ordered In0.5Ga0.5As (No. 65) / r2SCAN+D3(BJ) (remark: doubtful: it includes the strain energy of another functional's geometry) / energy of mixing from InAs and GaAs in the P42/mnm structure 13.70 meV/atom
ordered In0.75Ga0.25As (No. 38) / HSE / energy of mixing from InAs and GaAs in the P42/mnm structure 16.97 meV/atom
InGa3As4 (Amm2) / LDA (remark: doubtful: it includes the strain energy of another functional's geometry) / energy of mixing from InAs and GaAs in the P42/mnm structure 16.80 meV/atom